One Ar atom in amorphous ZrSiO4 (at one cell's bottleneck, in a ring of 1 Zr, 6 Si and 7 O atoms, centred 1.68 Å from the nearest atom of the undisturbed glass, closest contact Ar to O 2.60 Å) was studied in r²SCAN+rVV10 (remark: a learned potential made the glass), where its length of the hop over the barrier equals 5.7 Å, its largest net move of an atom of the glass in the hop over the barrier equals 1.0 Å, its barrier of that single hop from its shallower side (at coarser settings) equals 0.45 eV and its barrier of that single hop from its deeper side (at coarser settings) equals 2.25 eV.